Q: What does MS2 give for Yb [Fm3̄m]?
A: The longitudinal speed of sound is 2.06 km/s, the transverse speed of sound is 1.11 km/s and the Debye temperature is 98.9 K.
In experiments on Yb (fcc, Fm-3m), the longitudinal speed of sound is 1820 m/s. In experiments on Yb (α, P63/mmc), the Debye temperature is 118 K (from elastic constants, at 0 K).

Q: What does DFT-PBE give for Ge-I?
A: The longitudinal speed of sound is 4.87 km/s, the transverse speed of sound is 3.00 km/s and the Debye temperature is 340 K.
In experiments on it, the longitudinal speed of sound is 5400 m/s (low frequency), the transverse speed of sound is 3.18 km/s (298 K, quasi-isotropic) and the Debye temperature is 370 K (diamond, 0 K).